First-principles data

Task: estimate the r2SCAN+rVV10 result for strontium lead tin oxide (SrPbSn$_{2}$O$_{6}$) (R3) (remark: doubtful: the cell and its end members may not have kept one structure).
Answer: E$_{mix}$ (ref. PbSnO$_{3}$ and SrSnO$_{3}$, both R-3) 10.26 meV/atom